DFT results

Calculations on a sheet of VS$_2$ (in-plane strain: +2%, biaxial) with PBEsol+U yield a lowest optical phonon at the zone centre (negative if imaginary) of 202.8 cm⁻¹.

Calculations on MgLaScO$_4$ (I4mm) with PBE yield a theoretical smallest direct gap of 2.875 eV.